Simulation summary

compound, symmetry, method, min. optical phonon freq. at Γ (imag. as negative) [cm-1]
TiMoC, "P3m1, trigonal", PET-OMat-S (machine-learned potential), 194.0
ReSTe, "P6₃mc, hexagonal", PBE+D3(BJ), 23.96
ordered Hf₀.₆Zr₀.₄S₁.₈Se₀.₂, "Cm, monoclinic", PET-OMat-S+D3(BJ) (machine-learned potential), 35.07
Tl₂VCS, "P6̄m2, hexagonal", DFT-PBEsol, 34.66